With B1WC, we obtain for BaCaAu2Bi2 (P-3m1) a mean atomic volume of 28.7 Å³/atom. With DFT-HSE06, we obtain for MgTiCu4 (F-43m) (on the lattice of MgHfCu4) (remark: without LO-TO splitting) a highest phonon wavenumber at q = 0 (without LO–TO splitting) of 296 cm^-1. Calculations on VCu (P4/mmm) with PET-OMat-S (machine-learned potential) (remark: without LO-TO splitting) yield a highest phonon wavenumber at q = 0 (without LO–TO splitting) of 264 cm^-1. With HSEsol, we obtain for ZrAu2Al intermetallic (P63/mmc, No. 194) a density of electronic states g(E) within roughly 0.2 eV on either side of the Fermi level of 0.355 states/eV per atom. Calculations on SnNi4SiO8 (F-43m, No. 216) (under an applied pressure of 8 GPa) with vdW-DF yield a magnetization M of 0.57 μB/atom. Calculations on Zr3Mg intermetallic (Pmmm, No. 47) with HISS (remark: without LO-TO splitting) yield a highest phonon wavenumber at q = 0 (without LO–TO splitting) of 241 cm^-1. Calculations on RbNaZn2As2 (rubidium sodium zinc arsenide) (P-3m1, No. 164) with DFT-PBEsol yield a lowest optical phonon frequency at Γ (imaginary shown as negative) of 45.70 cm^-1, a directionally averaged lattice thermal conductivity κL at room temperature of 2.523 W/mK, a phonon thermal conductivity perpendicular to the c-axis at room temperature of 3.437 W/mK, a lattice thermal conductivity parallel to c (300 K) of 0.694 W/mK and an orientation-averaged phonon thermal conductivity at room temperature for isotopically pure material of 2.553 W/mK. With DFT-PBEsol, we obtain for InSbS4 (I-4) a lowest optical phonon frequency at Γ (imaginary shown as negative) of 57.22 cm^-1, a mean high-frequency relative permittivity of 6.208 and a n∞ (orientational average) of 2.492. Calculations on Ta2V2WMo intermetallic (P4mm, No. 99) with vdW-DF3-opt2 yield a density of electronic states g(E) within roughly 0.2 eV on either side of the Fermi level of 1.060 states/eV per atom. Calculations on SrSnO3 (Pm-3m) (at 10 GPa) with DFT-r2SCAN yield a lowest optical phonon frequency at Γ (imaginary shown as negative) of 111.8 cm^-1, a mean high-frequency relative permittivity of 3.757, a n∞ (orientational average) of 1.938 and a birefringence n∥ − n⊥ relative to the optic axis of 0.000. With AM05, we obtain for Ni3InSi2 (nickel indium silicide) (P6/mmm, No. 191) a density of electronic states g(E) within roughly 0.2 eV on either side of the Fermi level of 0.295 states/eV per atom. With optB86b-vdW, we obtain for Zr3PtSe8 (P-3m1) (at 6 GPa) a density of electronic states g(E) within roughly 0.4 eV on either side of the Fermi level of 0.213 states/eV per atom. With PET-OMAD-S (machine-learned potential), we obtain for Ag2AlGaS4 (silver aluminum gallium sulfide) (I-4, No. 82) (remark: without LO-TO splitting) a highest phonon wavenumber at q = 0 (without LO–TO splitting) of 421 cm^-1. With r2SCAN+D3(BJ), we obtain for SiP (C2/m, No. 12) (+3% strain applied along the [010] axis) a lowest optical phonon frequency at Γ (imaginary shown as negative) of 98.30 cm^-1. Calculations on AlB5P5As (Pm) (-1% uniaxial strain along [010]) with DFT-r2SCAN yield a lattice constant a of 5.850 angstrom, a length of lattice vector b of 3.290 angstrom, a c-axis lattice parameter of 8.273 angstrom, a mass density of 3.242 g/cm³, a mean distance to the closest neighbouring atom of 2.008 angstrom and a d_min(P–first shell) of 1.966 angstrom. With DFT-PBEsol, we obtain for Cs3Rb2CuSb2 (R-3m) (+4.5% shear strain between [0001] and [11-20]) (remark: without LO-TO splitting) a highest phonon wavenumber at q = 0 (without LO–TO splitting) of 235 cm^-1.